Simulation summary

formula & space group & case & functional & remark & result \\
\hline
bare W(110) surface & - & MoOCl4 adsorbed on a full inhibitor layer of butylphosphonic acid (bound by BuPO3H2 → PC4H10O3* + ½ H2; 5.4 per nm²), less one molecule per cell,, 1.48 nm² supercell & r2SCAN+rVV10 & not checked against measurements; the adsorbed precursor is ionized, so this holds only at about one per cell; the reference layer relaxed to a lower form & molecular E_ads, negative for exothermic adsorption -2.88 eV \\
process Ti(NH2)I2(a) → Ti(HI)(NH)I(a) at the N/Ti-terminated TiN(100) surface & - & - & optB88-vdW//rev-vdW-DF2 & this method puts whole depositions too far uphill & energy change of the surface reaction, each species adsorbed on its own 2.18 eV \\
rutile titania & - & Mg dopant on a Ti site (MgTi), in the q = -2 charge state & DFT (r2SCAN) & such values missed their lab check & oxygen 1s initial-state chemical shift in binding energy, referenced to the perfect lattice and averaged over the 4 atoms in the lower-valued of 2 distinct sets lying 2.0 Å from the centre of the defect -0.32 eV; mean O 1s BE shift vs. defect-free bulk in the initial-state approximation (2 atoms 2.0 Å from the defect centre, higher-valued of 2 groups at this distance) -0.18 eV; initial-state O 1s BE shift vs. the perfect crystal (avg. of 4 atoms, 3.5 Å from defect center) 0.01 eV \\
HCOO(a) → HCO(a) + O(a) on the Cu(111) facet & - & - & rev-vdW-DF2 & - & C-O bond length in the transition state (breaking bond) 2.12 Å; absolute value of the transition-state imaginary frequency, frozen slab 164 1/cm; Bader charge on the adsorbate in the transition state (net) -1.11 e; zero-point energy contribution to the forward activation barrier -0.09 eV \\
SrAg2Ge2 & I4/mmm & - & r2SCAN + spin-orbit coupling & not checked against measurements & λ 0.368; λtr (∥ a) 0.356; λtr,c 0.333; Allen-Dynes logarithmic average phonon frequency 12.3 meV \\
gas-phase reaction [Ga(OEt)]2 → 2 Ga(OEt) & - & - & CCSD(T)//PBE0-D3(BJ) & not checked against measurements & Δ_dissH(298 K) 128.5 kJ mol⁻¹ \\
scandium trialuminide (Al3Sc) & Pm-3m & H in an interstitial position (H_i), p(H2) = 1 bar, compound formation neglected & PBEsol on rescaled r2SCAN geometries & not checked against measurements & log₁₀ solubility of H (H/host atomic ratio) at 100 °C -10.1; log₁₀ solubility of H (H/host atomic ratio) at 400 °C -6.9; log₁₀ solubility of H (H/host atomic ratio) at 800 °C -5.3 \\
clean (110) surface of RuAl & - & surface Ru atom (bonded to 6 Al and 4 Ru, and to O of the adsorbate; level with the adsorbate-free surface's top heavy atom; one of 4 alike) beside reacted O3 (split into 3 × O (on Al and Ru)), θ = 1.00 nm⁻² & r2SCAN on r2SCAN+rVV10 geometries & other products may be lower & Bader charge on Ru in the ground state -1.32 e; Bader atomic charge q(Ru) in the core-hole final state, hole charge counted -1.24 e; spread of the Ru 3d5/2 initial-state shifts across like atoms (highest minus lowest) 0.12 eV \\